PBEsol predicts that Ti2NbCN2 (space group No. 156) (same cell size and shape as Hf2NbCN2) has a D(E) averaged from about 0.2 eV below to about 0.2 eV above EF of 0.453 states/eV per atom, an isotropically averaged Drude plasma energy of 5.523 eV, an in-plane Drude plasma frequency of 5.580 eV, a Drude ħω_p (c-axis component) of 5.407 eV, a (ρλ)_avg over directions of 9.274 10⁻¹⁶ Ω m² and an in-plane ρ0 × λ (⊥ c) of 9.113 10⁻¹⁶ Ω m².
LDA gives AlNi (space group No. 164) a D(E) averaged from about 0.2 eV below to about 0.2 eV above EF of 0.659 states/eV per atom and a mean Fermi velocity ⟨vF⟩ of 3.891 10⁵ m/s.
PBEsol gives NbWSi4 (space group No. 123) a D(E) averaged from about 0.2 eV below to about 0.2 eV above EF of 0.238 states/eV per atom, a VRH shear modulus G of 169.7 GPa, an E_VRH of 399.8 GPa, a stiffness matrix element C11 of 340.0 GPa, a stiffness matrix element C12 of 147.2 GPa and a stiffness matrix element C13 of 105.0 GPa.
PBEsol gives CaZn2Sb2 (space group P-3m1) a D(E) averaged from about 0.2 eV below to about 0.2 eV above EF of 0.049 states/eV per atom, a stiffness matrix element C11 of 92.83 GPa, a stiffness matrix element C12 of 36.88 GPa, a stiffness matrix element C13 of 29.04 GPa, a stiffness matrix element C33 of 77.38 GPa and a stiffness matrix element C44 of -1.79 GPa.
LDA gives bcc metallic lead a D(E) averaged from about 0.2 eV below to about 0.2 eV above EF of 0.563 states/eV per atom and a mean Fermi velocity ⟨vF⟩ of 13.84 10⁵ m/s.
PBE gives CdAu5 (space group No. 216) a D(E) averaged from about 0.2 eV below to about 0.2 eV above EF of 0.252 states/eV per atom.
PBE predicts that monteponite (cadmium(II) oxide) (at 2 GPa) has a D(E) averaged from about 0.2 eV below to about 0.2 eV above EF of 0.036 states/eV per atom.
LDA gives TiWRuAl (space group No. 216) a D(E) averaged from about 0.2 eV below to about 0.2 eV above EF of 1.034 states/eV per atom and a mean Fermi velocity ⟨vF⟩ of 3.600 10⁵ m/s.
PBEsol gives A15 V3Sb (remark: doubtful) a D(E) averaged from about 0.2 eV below to about 0.2 eV above EF of 0.564 states/eV per atom.
MS2 predicts that hexagonal niobium diboride has a D(E) averaged from about 0.2 eV below to about 0.2 eV above EF of 0.340 states/eV per atom and a mean Fermi velocity ⟨vF⟩ of 8.447 10⁵ m/s.
PBE+D3 gives AuIn2 (space group Fm-3m) (+1.6% biaxial strain in the (001) plane) a D(E) averaged from about 0.2 eV below to about 0.2 eV above EF of 0.352 states/eV per atom, a mean Fermi velocity ⟨vF⟩ of 11.42 10⁵ m/s, a strain-induced change in total energy of 1.862 meV atom⁻¹ and a mean in-plane stress (negative in compression) of 1.182 GPa.
PBE gives WC-type NbN (space group P-6m2) (at 4.5 GPa) a D(E) averaged from about 0.2 eV below to about 0.2 eV above EF of 0.116 states/eV per atom.
PBEsol predicts that hcp magnesium metal has a D(E) averaged from about 0.2 eV below to about 0.2 eV above EF of 0.428 states/eV per atom, an isotropically averaged Drude plasma energy of 7.704 eV, an in-plane Drude plasma frequency of 7.540 eV, a Drude ħω_p (c-axis component) of 8.020 eV, a (ρλ)_avg over directions of 9.610 10⁻¹⁶ Ω m² and an in-plane ρ0 × λ (⊥ c) of 9.828 10⁻¹⁶ Ω m².
WC gives Ga3Pt (space group No. 223) (same cell size and shape as Ti3Pt) a D(E) averaged from about 0.2 eV below to about 0.2 eV above EF of 0.391 states/eV per atom.
WC predicts that AgAu2 (space group I4/mcm) has a D(E) averaged from about 0.2 eV below to about 0.2 eV above EF of 0.304 states/eV per atom.
r²SCAN gives δ-Pd2Al3 a D(E) averaged from about 0.2 eV below to about 0.2 eV above EF of 0.215 states/eV per atom, an isotropically averaged Drude plasma energy of 5.892 eV, an in-plane Drude plasma frequency of 6.308 eV, a Drude ħω_p (c-axis component) of 4.955 eV, a (ρλ)_avg over directions of 14.63 10⁻¹⁶ Ω m² and an in-plane ρ0 × λ (⊥ c) of 12.88 10⁻¹⁶ Ω m².
PBE predicts that WC-type zirconium monotelluride ([0001] axis strained by +2.4%, remaining dimensions unchanged) (remark: doubtful) has a D(E) averaged from about 0.2 eV below to about 0.2 eV above EF of 0.156 states/eV per atom.
PBEsol predicts that antiperovskite Ni3CdC (same cell size and shape as Ni3CdN) has a D(E) averaged from about 0.2 eV below to about 0.2 eV above EF of 0.811 states/eV per atom, a maximum local spin moment of 0.000 Bohr magnetons, an isotropically averaged Drude plasma energy of 3.460 eV and a (ρλ)_avg over directions of 11.58 10⁻¹⁶ Ω m².
PBEsol predicts that V3Ge (space group No. 223) (same cell size and shape as V3Sn) has a D(E) averaged from about 0.2 eV below to about 0.2 eV above EF of 1.524 states/eV per atom.
WC predicts that AuGa2 (space group No. 225) (under uniaxial strain of -2.4% in the [001] direction) has a D(E) averaged from about 0.2 eV below to about 0.2 eV above EF of 0.309 states/eV per atom, a mean Fermi velocity ⟨vF⟩ of 11.26 10⁵ m/s, a strain-induced change in total energy of 1.339 meV atom⁻¹ and an axial stress under uniaxial loading (tensile positive) of -0.998 GPa.
PBEsol gives Ti2Cd (space group No. 139) (+1.6% (001) biaxial strain) a D(E) averaged from about 0.2 eV below to about 0.2 eV above EF of 0.693 states/eV per atom, a mean Fermi velocity ⟨vF⟩ of 2.644 10⁵ m/s, an isotropically averaged Drude plasma energy of 3.185 eV, an in-plane Drude plasma frequency of 3.171 eV, a Drude ħω_p (c-axis component) of 3.214 eV and a (ρλ)_avg over directions of 16.57 10⁻¹⁶ Ω m².
WC predicts that TiWN2 (space group No. 187) has a D(E) averaged from about 0.2 eV below to about 0.2 eV above EF of 0.223 states/eV per atom and a mean Fermi velocity ⟨vF⟩ of 2.398 10⁵ m/s.
r²SCAN predicts that palladium (space group No. 225) ([110], [001] shear strain component = +2.25%) has a D(E) averaged from about 0.2 eV below to about 0.2 eV above EF of 2.027 states/eV per atom, a mean Fermi velocity ⟨vF⟩ of 2.943 10⁵ m/s, an isotropically averaged Drude plasma energy of 7.339 eV, a (ρλ)_avg over directions of 4.401 10⁻¹⁶ Ω m², a strain-induced change in total energy of 1.353 meV atom⁻¹ and a shear stress τ of 1.401 GPa. Experiment gives unstrained Pd (Fm-3m) a plasma energy of 6.5 eV (crystalline, Drude fit).
PBE predicts that TaSiB2 (space group No. 166) has a D(E) averaged from about 0.2 eV below to about 0.2 eV above EF of 0.505 states/eV per atom and a mean Fermi velocity ⟨vF⟩ of 5.581 10⁵ m/s.
PBEsol gives Au2BiSn (space group P-6m2) a D(E) averaged from about 0.2 eV below to about 0.2 eV above EF of 0.446 states/eV per atom, a VRH shear modulus G of 21.04 GPa, an E_VRH of 58.54 GPa, a stiffness matrix element C11 of 110.4 GPa, a stiffness matrix element C12 of 81.46 GPa and a stiffness matrix element C13 of 67.86 GPa.
LDA (VWN) gives BV2 (space group No. 164) (same cell size and shape as CV2) a D(E) averaged from about 0.2 eV below to about 0.2 eV above EF of 0.682 states/eV per atom and a mean Fermi velocity ⟨vF⟩ of 3.373 10⁵ m/s.
PBEsol gives epsilon-TiH2 (space group I4/mmm) (at 9 GPa) a D(E) averaged from about 0.2 eV below to about 0.2 eV above EF of 0.308 states/eV per atom, a VRH shear modulus G of 36.14 GPa, an E_VRH of 101.8 GPa, a stiffness matrix element C11 of 297.2 GPa, a stiffness matrix element C12 of 131.9 GPa and a stiffness matrix element C13 of 153.7 GPa.
PBE gives W2PdB2 (space group No. 71) (same cell size and shape as W2CoB2) a D(E) averaged from about 0.2 eV below to about 0.2 eV above EF of 0.300 states/eV per atom.
PBEsol gives SrCd2Sb2 (space group No. 164) (remark: doubtful) a D(E) averaged from about 0.2 eV below to about 0.2 eV above EF of 0.023 states/eV per atom.
r²SCAN predicts that cubic rhenium trioxide (space group No. 221) (+2.4% (001) biaxial strain) (remark: doubtful) has a D(E) averaged from about 0.2 eV below to about 0.2 eV above EF of 0.226 states/eV per atom.
PBEsol gives L21 ZrNi2Al a D(E) averaged from about 0.2 eV below to about 0.2 eV above EF of 0.799 states/eV per atom and a mean Fermi velocity ⟨vF⟩ of 3.364 10⁵ m/s.
LDA gives AgNi (space group P-3m1) a D(E) averaged from about 0.2 eV below to about 0.2 eV above EF of 1.173 states/eV per atom, a mean Fermi velocity ⟨vF⟩ of 2.473 10⁵ m/s, a degree of spin polarisation around EF of -67.73 % and a maximum local spin moment of 0.554 Bohr magnetons.